Calculations on the reaction WO2Cl2* → WOCl2* + O* on Si-terminated tetragonal WSi2(112) precovered with 8.0 Cl per nm² (1.24 nm² cell) with r2SCAN+rVV10//rev-vdW-DF2 (remark: the same calculation in rev-vdW-DF2 missed its lab check on clean surfaces' barriers; the layer has a lower arrangement that the search missed; the surface itself rearranges; the layer rearranges into a higher form than its reference, and a lower one may exist; may include a further rebuilding of the surface) yield an energy of the transition state relative to the gas-phase reactant of -0.33 eV and an energy of the transition state less that on the clean surface, both relative to the gas of 1.83 eV. Calculations on Ge on La's site next to a vacancy of La in hexagonal La2O3 in P-3m1 (charge -1, spin 1/2, about C1 symmetry, nucleus: La with 7 O at 2.35 to 2.69 Å, 2.69 Å from the atom with the most spin) with PBEsol on HSE06 geometries (remark: this charge is never the stable one) yield a net spin on the atom (in its Voronoi cell) of -0.005 electrons. Calculations on a pair made of a barium dopant on a hafnium site and interstitial lithium in baddeleyite-type HfO₂ (charge 0, spin 1/2, about C1 symmetry, nucleus: Li with 4 O at 1.82 to 1.96 Å and 3 Hf at 2.63 to 2.72 Å, part of the defect, 2.88 Å from the atom with the most spin) with HSE06 (remark: this charge is never the stable one) yield a principal ⁷Li hyperfine value (smallest in size) of 1.65 MHz, a principal ⁷Li hyperfine value (middle in size) of -2.59 MHz and a principal ⁷Li hyperfine value (largest in size) of -3.66 MHz. Calculations on a shorted capacitor of wurtzite Al0.67Sc0.33N (0001) between Ti-ended TiN(111) electrodes (8 cation planes thick, ordered alloy with zigzag chains of the rarer cation, rock-salt TiN strained to fit the film, abrupt single-domain model, with Pt in place of the metal of the electrode's first plane at its top interface, polarized away from the top interface) with LDA on r2SCAN+rVV10 geometries (remark: the same calculation in HSE06 missed its lab check; the electrode is strained by up to 5.6%; an electrode reconstructed) yield an electron barrier (interface that the polarization points away from) of 1.38 eV, an electron barrier (interface that the polarization points toward) of 1.35 eV, a hole barrier (interface that the polarization points away from) of 1.40 eV and a hole barrier (interface that the polarization points toward) of 1.44 eV. Calculations on the band of the wag of NH2 bonded to Mo (mixed with the torsion of NH2 bonded to Mo; one mode per cell) at the reacting site after the step N-MoF5* + NH3 → N-MoF4(NH2)* + HF (earlier: MoF6 binds at N-H and loses F as HF; one surface proton had also moved) on β-Si₃N₄(0001) functionalized with NH₂ at 6.0/nm² and NH at 6.0/nm² (in-plane cell area of 1.5 nm²) with PBEsol (remark: such values missed their lab check in r2SCAN+rVV10; the product may have lower forms) yield a harmonic wavenumber of 626 cm-1. Calculations on an In atom (bonded to 6 O; to 5 O without the defect; 3.76 Å from the defect) at an O vacancy (charge 0; the missing O was bonded to 4 In; nearest metals In at 1.4 Å, In at 2.1 Å, In at 2.2 Å, In at 2.5 Å and In at 3.8 Å) in amorphous 10:1:1 indium-gallium-zinc oxide with LAK on r2SCAN geometries (remark: such values missed their lab check, which had only other elements; a learned potential made the glass; it may ionize in a larger cell) yield a quadrupole coupling C_Q of ¹¹⁵In of 360 MHz. With HISS, we obtain for Ge on Si's site next to interstitial Si in diamond cubic Si in Fd-3m (net spin 0 μB at charge +2 and 1 μB at charge +1) (remark: one charge is never the lowest (negative U); the carrier changes its orbital on the way; such barriers missed their lab check, and real ones can be far lower) a Marcus capture barrier (electron capture at charge +2) of 0.03 eV, a classical capture barrier from the configuration-coordinate curves (hole capture at charge +1) of 0.14 eV and a Marcus capture barrier (hole capture at charge +1) of 0.20 eV. With r2SCAN ΔSCF on r2SCAN+rVV10 geometries, we obtain for a surface Al atom (bonded to 3 N, and to F of the adsorbate; level with the adsorbate-free surface's top heavy atom; one of 2 alike) beside reacted XeF2 (split into Xe (on Al) and 2 × F (on Al)) on bare AlN(10-10) (coverage 1.08 per nm²) (remark: its lab check passed, but had no case like this; other products may be lower) an initial-state part of the Al 2p3/2 shift (relative to the substrate's own line) of 0.12 eV.